1. yttrium monoselenide (100) (Fm-3m) on a bismuth sulfide (100) (Pnma) substrate: r2SCAN+rVV10 (remark: this method failed a lab check: work of separation) work of separation 1.22 J/m²